{"formula": "Br/Si(100) at a coverage of 6.8 nm⁻² (substrate initially bare with p(2×2) buckled dimers)", "case": "recoil ejection of SiBr from the surface, individual trajectory after a 16.57 eV surface-normal kick toward the vacuum on SiBr as a whole, linked to the slab by 3 Si–Si bonds, its Si located 2.10 Å below the uppermost atom, 1.18 nm² cell at 0 K", "xc": "r2SCAN molecular dynamics", "Δz of SiBr at 9.59 fs [angstrom]": 0.52, "Δz of SiBr at 19.66 fs [angstrom]": 1.03, "Δz of SiBr at 30.09 fs [angstrom]": 1.52, "Δz of SiBr at 42.84 fs [angstrom]": 2.07, "Δz of SiBr at 54.34 fs [angstrom]": 2.54, "Δz of SiBr at 66.46 fs [angstrom]": 3.02}